r2SCAN predicts that tetragonal Cu₂AuSiSe₄ in I4̄2m has a states at the Fermi level of 0.77 per eV per atom.
r2SCAN gives CaPtSi2 in Cmcm a states at the Fermi level of 0.37 per eV per atom.
r2SCAN predicts that monoclinic SrPdAu in C2/m has a states at the Fermi level of 0.35 per eV per atom.
r2SCAN gives CsNa2Ge17 in Fd-3m a states at the Fermi level of 0.31 per eV per atom.